Calculated properties

compound	space group	case	theory	mean atomic volume [Å^3/atom]
tetragonal Al4 Si1	No. 87	-	HISS	16
monoclinic Al2 N4 Sc1 Y1	No. 10	(001)-plane biaxial strain: +2.4%	PET-MAD-S 1.6 (machine-learned potential)	11